Calculated properties

| crystal | symmetry | case | method | lowest optical phonon at the zone centre (negative if imaginary) [cm⁻¹] |
|---|---|---|---|---|
| TiSSe | P3m1 | on the lattice of ZrSSe | optB88-vdW | 47.90 |
| Al1 Ga2 In1 Sb4 | Pm | - | PET-OMAD-S (machine-learned potential) | 35.06 |
| Ag2Ni3 | R-3m | - | MACE-MPA-0 (machine-learned potential) | 47.44 |
| tetragonal tungstic oxide | P4/nmm | -4.5% equibiaxial strain in (110) | DFT (PBE) | -317.9 |